Simulation summary

Within GGA-PBEsol, the band of the antisymmetric deformation of CH3 bonded to Ga (4 modes per cell) at the reacting site after the step O-SiMe3* + GaMe3 → O-GaMe2* + SiMe4 (earlier: SiMe3(NMe2) binds at O-H and loses NMe2 as HNMe2) on α-cristobalite SiO2(101) with a single-silanol density of 4.9 nm⁻² (1.6 nm² surface cell) (remark: not checked against measurements; the product may have lower forms) is found to have a per-cell infrared absorption intensity for light polarized normal to the surface of 4.6 km/mol.